A (100)-oriented surface of MgCdSSe (Pmn2₁) (10.4-Å-thick slab) was studied in PET-OMAD-S+D3(BJ) (machine-learned potential), where its γ_surf equals 0.64 J/m^2. A (112̄0)-oriented surface of AuAg₂In (P3̄m1) (9.1-Å-thick slab) was studied in HSE06, where its workfunction equals 4.20 eV. In₂BSb₃ (I4̄m2) was studied in SevenNet-l3i5 (machine-learned potential) (remark: without LO-TO splitting), where its top zone-centre optical mode equals 436 cm-1. Within r²SCAN, Ca₃Ag₂Zn (P4/mmm) is found to have a heat of formation of -0.26 eV atom⁻¹. Within LDA, a B_Si center (next to 2 Ge and 2 Si) in SnGe₃Si₆ (I4̄m2) (1 out of 30) (remark: doubtful: it includes the strain energy of another functional's geometry) is found to have a ΔE_sub of 0.75 eV. Within r²SCAN, the (010) surface of In4AlP4Sb (Imm2) (8.4 Å film) is found to have an electron affinity of 3.93 eV. Within GGA-PBEsol, a neutral Ag-on-Cu antisite in Ag2Cu (P4/mmm) (24-atom cell, Ag-rich) is found to have a defect formation energy of 0.20 eV. Within HSE06, SnGe11 (P-4m2) is found to have a calculated widest gap in the density of states around E_F of 0.416 eV and a calculated ε(lowest unoccupied) − ε(highest occupied) of 0.416 eV. A (112̄0)-oriented surface of Nb₃PdS₆ (R3̄) (11.6-Å-thick slab) was studied in r²SCAN+D3(BJ), where its calculated band gap equals 0.00 eV. Nb₃Se (Pm3̄n) was studied in PET-OMAD-S (machine-learned potential), where its isotropic shear modulus μ (Hill approximation) equals 80.80 GPa, its VRH Young's modulus equals 207.4 GPa, its elastic tensor component C11 equals 279.8 GPa, its elastic tensor component C12 equals 99.87 GPa, its elastic tensor component C44 equals 75.21 GPa and its largest normal-mode wavenumber at the simulation cell's Brillouin-zone center equals 260.1 cm-1. Rb₅AgO₂S (P4/mmm) was studied in r²SCAN, where its heat of formation equals -1.10 eV atom⁻¹. Within GGA-PBEsol, a Ca_Li[0] center (site 2 of 2) in Li₂CaPbCl₆ (R3) (relative to the pure elements, supercell of 30 atoms) is found to have a defect formation energy of -0.23 eV. Within MACE-MPA-0 (machine-learned potential), a (110)-oriented surface of MnAuCuAl (F4̄3m) (4.3-Å-thick slab) is found to have a γ_surf of 1.11 J/m^2. Within PBEsol+D3, Cd₃SSe₂ (P3m1) is found to have a calculated widest gap in the density of states around E_F of 0.625 eV and a calculated ε(lowest unoccupied) − ε(highest occupied) of 0.625 eV. Within MVS, TiMo2 (I4/mmm) is found to have a density of states within about 0.2 eV of the Fermi energy of 0.802 states/eV per atom and an average band velocity magnitude at E_F of 4.790 10⁵ m/s. The (110) surface of Sr2OTe (Cmcm) (12.2 Å film) was studied in SCAN (remark: doubtful: it includes the strain energy of another functional's geometry), where its γ_surf equals 0.71 J/m^2. The (110) surface of TiAuAl (I4mm) (4.1 Å film) was studied in r²SCAN, where its γ_surf equals 1.53 J/m^2. Cu₂HgSiS₄ (Pmn2₁) was studied in HSE06, where its calculated band gap equals 1.72 eV. Within WC, SrCaSe4 (P4/nbm) (remark: doubtful: it includes the strain energy of another functional's geometry) is found to have a heat of formation of -1.34 eV atom⁻¹. Within v2-sregTM, half-Heusler ErAuSn is found to have a magnetization M of 0.95 Bohr magnetons per atom. A (100)-oriented surface of Rh₃Ga (Pmmn) (6.6-Å-thick slab) was studied in SOGGA, where its density of states within about 0.2 eV of the Fermi energy equals 1.238 states/eV per atom. Within MS1, Ru₅Rh₇ (P2/m) is found to have a density of states within about 0.4 eV of the Fermi energy of 0.972 states/eV per atom. Within HSE06, Ta₄Pt₄AlIn₃ (P4̄3m) is found to have an incompressibility of 182 GPa. A (010)-oriented surface of SrZn₂F₆ (C2/m) (6.0-Å-thick slab) was studied in GGA-PBEsol, where its γ_surf equals 0.44 J/m^2. Sc₂IrAl (P4/mmm) was studied in LDA (remark: doubtful: it includes the strain energy of another functional's geometry), where its heat of formation equals -0.75 eV atom⁻¹. Within PET-OMAD-S (machine-learned potential), an ultrathin sheet of PdV₂S₂Se₄ (C2/m) (layer number N = 1) (remark: doubtful: it includes the strain energy of another functional's geometry) is found to have a heat of formation of -0.62 eV atom⁻¹. A (111) slab of VRu₃ (thickness t ≈ 9 Å) was studied in PBEsol+DMFT, where its largest long-lived d-shell local moment in the paramagnetic state equals 0.178 Bohr magnetons, its largest instantaneous d-shell magnetic moment equals 1.883 Bohr magnetons and its ratio of the quasiparticle effective mass to the band mass equals 1.215. Within GGA-PBEsol, a (100)-oriented surface of Ag₄Zn (C2/m) (9.5-Å-thick slab) is found to have a density of states within about 0.2 eV of the Fermi energy of 0.296 states/eV per atom. EuPd₃ (Pm3̄m) was studied in GGA-PBEsol, where its average volume per atom equals 17.2 Å3/atom. Within r²SCAN+rVV10, Ru substituting for Tc in TcCl3 (R-3m) (1 in 6) (remark: doubtful: the cells may be in different spin or electronic states, so their differences needn't come from the stated change) is found to have a ΔE_sub of 0.94 eV. Within r²SCAN, a S_Te center in a sheet of tungsten telluride (1 out of 24) (remark: doubtful) is found to have an ionisation energy of 4.91 eV. A Pd_Mn[0] center in MnPd₂Ga (P4/mmm) (relative to the pure elements, supercell of 32 atoms) was studied in HSE06 (remark: doubtful: it includes the strain energy of another functional's geometry), where its defect formation energy equals -0.25 eV.